Computed values

compound; symmetry; functional; remark; result
Mn5Ga6; C2/m; r2SCAN meta-GGA; -; C46 12.3 GPa
MnAlO3; P-1; r2SCAN+U; -; "C11 392 GPa; C12 151 GPa; C13 139 GPa; C22 345 GPa; C23 121 GPa; C33 383 GPa"
Ta2Ni3S8; Pbam; r2SCAN meta-GGA; -; "C11 44.7 GPa; C12 14.6 GPa; C13 11.8 GPa; C22 68.8 GPa; C23 15.5 GPa; C33 188 GPa"
LiNbO3; C2/m; r2SCAN meta-GGA; elastically unstable; "C44 -18.4 GPa; C55 26.6 GPa; C66 18.5 GPa; C15 -7.1 GPa; C25 -25.2 GPa; C35 -22.0 GPa"
Ba2YCu5S6; C2/m; r2SCAN meta-GGA; -; "C44 29.4 GPa; C55 28.5 GPa; C66 42.8 GPa; C15 3.5 GPa; C25 -5.3 GPa; C35 19.8 GPa"
La5YTe6; C2/m; r2SCAN+rVV10; -; "C44 50.6 GPa; C55 50.5 GPa; C66 30.0 GPa; C15 -29.3 GPa; C25 29.5 GPa; C35 0.2 GPa"
Ba2PtCu6Ga; R-3m; r2SCAN meta-GGA; -; "C11 116 GPa; C12 63.0 GPa; C13 52.3 GPa; C33 106 GPa; C44 25.5 GPa; C14 -18.4 GPa"
GdAl3; R-3m; r2SCAN meta-GGA; -; "C11 122 GPa; C12 28.9 GPa; C13 52.0 GPa; C33 163 GPa; C44 73.9 GPa; C14 -2.3 GPa"